Computed values

SrCuBi [P6_3/mmc], Pd(Cu) center, substituted fraction x = 1/8 | MACE-MPA-0 (machine-learned potential) | substitutional energy: -0.69 eV
Ag3AsS4 [Pmn2_1], Ga(As) center, substituted fraction x = 1/4 | PBEsol+D3(BJ) (remark: doubtful: it includes the strain energy of another functional's geometry) | substitutional energy: -0.70 eV
AgCd2GaTe4 [I-42m], Al substituting for Ga, 1 in 4 | r2SCAN meta-GGA | substitutional energy: -0.44 eV
AuSnBi [P3m1], Al substituting for Sn, 1 in 9 | r2SCAN meta-GGA | substitutional energy: 0.11 eV
Ni3Ti-type TiPt3, Cd(Pt) center (site 1 of 2), substituted fraction x = 1/24 | DFT-LDA (remark: doubtful: it includes the strain energy of another functional's geometry) | substitutional energy: 1.28 eV
VO3 [C2/m], F substituting for O (site 4 of 6), 1 in 24 | rVV10 | substitutional energy: -0.54 eV
Al4As3Sb [Amm2], P(Sb) center, substituted fraction x = 1/4 | MACE-MPA-0 (machine-learned potential) | substitutional energy: -1.03 eV
Zr3Se2Te4 [P-3m1], Bi substituting for Se, 1 in 8 | HSE06+D3(BJ) | substitutional energy: 2.55 eV
WTiC2 [P31m], Nb(Ti) center (3-fold site), substituted fraction x = 1/9 | PET-OMat-S (machine-learned potential) | substitutional energy: 0.10 eV
Ti2Pt2SSe7 [P3m1], Sb(Se) center (site 6 of 7), substituted fraction x = 1/21 | rev-vdW-DF2 (remark: doubtful: it includes the strain energy of another functional's geometry) | substitutional energy: 1.64 eV
YRh2NiSi2 [Imma], Au(Ni) center, substituted fraction x = 1/6 | PET-OMat-S (machine-learned potential) | substitutional energy: 1.16 eV
gamma′-Cu3Al, Mg(Al) center, substituted fraction x = 1/8 | HSE06 hybrid DFT | substitutional energy: 0.53 eV